AlLuSi (Cmcm), monocrystalline with (001) top facet, current flow along [100], zero surface specularity
functional: r²SCAN + a Boltzmann size-effect model
remark: not checked against measurements; its bulk resistivity comes from a calculation that missed its lab check
electrical resistivity at T = 295 K for a square cross-section interconnect line with 5 nm width: 30.4 uOhm cm
electrical resistivity at T = 295 K for a square cross-section interconnect line with 10 nm width: 20.5 uOhm cm
electrical resistivity at T = 295 K for a square cross-section interconnect line with 20 nm width: 15.4 uOhm cm